MnFe8Pt2Pd [Amm2] by HSE06 (remark: not the ground state) → density of states within about 0.4 eV of the Fermi energy 0.344 states/eV per atom, spin polarization near E_F -47.09 %, maximum local spin moment 4.092 μB
CoFe7B4 [Amm2] by r²SCAN (remark: doubtful: it includes the strain energy of another functional's geometry) → formation enthalpy -0.22 eV atom⁻¹
In1 Li1 Pt1 Zr1 [P4/nmm, #129] by LAK → density of states within about 0.2 eV of the Fermi energy 0.152 states/eV per atom
SrCu2O3 [Cmmm], +3.6% shear strain between [001] and [010] by SevenNet-l3i5 (machine-learned potential) → elastic strain energy 0.976 meV/atom, shear stress τ 0.635 GPa